Q: What does r2SCAN give for Ta2OsIr2NiZn2 (space group C222) (at 15 GPa)?
A: The maximum distance from Zn to its first-shell neighbors is 2.924 Å and the relative change in volume ΔV/V_0 is -5.123 %.